| crystal | symmetry | system | functional | remark | surface energy [J/m2] |
|---|---|---|---|---|---|
| (210) rock-salt CsI surface | - | - | r²SCAN+rVV10 | - | 0.2 |
| (10$\bar{1}$) monoclinic WLa$_2$N$_3$ surface | C2/m | - | r²SCAN | - | 1.3 |
| (130) orthorhombic ordered Mg$_{0.5}$Zn$_{0.5}$O surface | Pmc2$_1$ | - | r²SCAN | - | 1.3 |
| (20$\bar{2}$1) hexagonal Al$_3$IrTi$_2$ surface | P6$_3$/mmc | - | r²SCAN | - | 1.8 |
| Cu3O2 | R-3m | (01-12) surface | r²SCAN | - | 0.5 |
| (201) monoclinic Ni$_3$ZrSi$_2$ surface | C2/m | spin-paired calculation | r²SCAN | - | 2.2 |
| skutterudite PrRu4Sb12(110) slab | - | - | r²SCAN | - | 1.0 |
| (01$\bar{1}$2) trigonal AlGeP surface | P3m1 | - | r²SCAN+rVV10 | may be polar | 1.3 |
| defect chalcopyrite CdIn2Se4 | I-4 | (101) surface | r²SCAN+rVV10 | may be polar | 0.6 |
| (11$\bar{1}$) monoclinic Ga$_2$MgTe$_2$Se$_2$ surface | C2 | - | r²SCAN+rVV10 | - | 0.5 |
| In2HfS3 | P21/m | (20-1) surface | r²SCAN | - | 0.1 |
| (20$\bar{1}$) monoclinic ZrSc$_3$O surface | Cm | - | r²SCAN | - | 1.5 |
| (010) monoclinic AgBO$_2$ surface | Cc | - | r²SCAN | - | 0.6 |
| (01$\bar{1}$8) rhombohedral InHgSbTe surface | R3m | - | r²SCAN+rVV10 | - | 0.4 |
| Sc3IrO | Cmcm | (010) surface | r²SCAN+rVV10 | - | 1.5 |
| Nd2CuSn6(110) | Cmmm | - | r²SCAN | - | 0.8 |
| NbIrTe4 | P2/m | (10-1) surface | r²SCAN+rVV10 | perhaps lowered by a distortion | 0.3 |
| (221) orthorhombic Ga$_6$Ba$_5$O$_{14}$ surface | Cmc2$_1$ | - | r²SCAN | - | 0.9 |
| (10$\bar{1}$) monoclinic V$_3$ZrO$_9$ surface | Cc | - | r²SCAN+U | - | 0.6 |
| (111) tetragonal TaTi$_2$Si$_2$ surface | P4/mbm | - | r²SCAN | - | 2.5 |
| (20$\bar{1}$) monoclinic Ir$_2$CoTe$_6$ surface | C2/m | - | r²SCAN | - | 0.4 |
| (20$\bar{2}$1) hexagonal BiInPt$_2$ surface | P$\bar{6}$m2 | - | r²SCAN | - | 1.0 |
| (010) triclinic ordered Hf$_{0.875}$Zr$_{0.125}$O$_2$ surface | P1 | - | r²SCAN+rVV10 | - | 1.7 |
| ZnAl2GeN4 | Pmn21 | (100) surface | r²SCAN | - | 2.2 |